GGA-PBEsol run on K4I3Cl (Pm-3m) finished: K0 = 14 GPa
r2SCAN+D3(BJ) run on H4NI phase III finished: K0 = 14 GPa; vs expt.: H4NI (8-coordinate, Pm-3m): bulk modulus 18.8 GPa (8-coordinate polymorph)
HSE run on Ba3SrCu2Si4O14 (Cm) finished: K0 = 92 GPa
r²SCAN run on Pd3Au3InSb (Pm) finished: K0 = 137 GPa